Formula, Theory, Remark, "Ea (diffusion, incl. any defect formation) [eV]"
B lattice diffusion in face-centred cubic Rh, RPBE, the same calculation in r2SCAN missed its lab check, 2.04